Computed values

rhombohedral SrZrCl6 in No. 148 by r2SCAN+rVV10 → average Bader volume per Sr atom 19.2 Å^3, average Bader volume per Zr atom 11.6 Å^3, average Bader volume per Cl atom 32.1 Å^3
YGeF7 in P21/c by r2SCAN meta-GGA → average Bader volume per Y atom 11.8 Å^3, average Bader volume per Ge atom 5.4 Å^3, average Bader volume per F atom 13.9 Å^3
Fr2CrAs2 in Ibam by r2SCAN+rVV10 → average Bader volume per Fr atom 44.5 Å^3, average Bader volume per Cr atom 13.9 Å^3, average Bader volume per As atom 40.3 Å^3
hexagonal Ru4Ir3 in No. 176 by r2SCAN meta-GGA → average Bader volume per Ru atom 13.1 Å^3, average Bader volume per Ir atom 14.8 Å^3
hexagonal V2Co3Si in No. 194 by r2SCAN meta-GGA → average Bader volume per V atom 10.3 Å^3, average Bader volume per Co atom 12.3 Å^3, average Bader volume per Si atom 12.0 Å^3
orthorhombic Sr2IrZn3 in No. 69 by r2SCAN meta-GGA → average Bader volume per Sr atom 19.9 Å^3, average Bader volume per Ir atom 33.6 Å^3, average Bader volume per Zn atom 23.5 Å^3
orthorhombic Nd2NCl3 in No. 60 by r2SCAN meta-GGA → average Bader volume per Nd atom 19.0 Å^3, average Bader volume per N atom 16.9 Å^3, average Bader volume per Cl atom 30.2 Å^3
triclinic IrP3O9 in No. 2 by r2SCAN meta-GGA → average Bader volume per Ir atom 13.4 Å^3, average Bader volume per P atom 2.9 Å^3, average Bader volume per O atom 15.6 Å^3
tetragonal V4Cr3Pt in No. 123 by r2SCAN meta-GGA → average Bader volume per V atom 10.9 Å^3, average Bader volume per Cr atom 13.4 Å^3, average Bader volume per Pt atom 21.9 Å^3
orthorhombic AgZnGa3 in No. 63 by r2SCAN meta-GGA → average Bader volume per Ag atom 19.7 Å^3, average Bader volume per Zn atom 15.7 Å^3, average Bader volume per Ga atom 17.7 Å^3
Ba3Te2O9 in P63/mmc by r2SCAN meta-GGA → average Bader volume per Ba atom 23.3 Å^3, average Bader volume per Te atom 8.9 Å^3, average Bader volume per O atom 14.1 Å^3
tetragonal YAg2Zn4 in No. 139 by r2SCAN meta-GGA → average Bader volume per Y atom 16.4 Å^3, average Bader volume per Ag atom 18.7 Å^3, average Bader volume per Zn atom 16.5 Å^3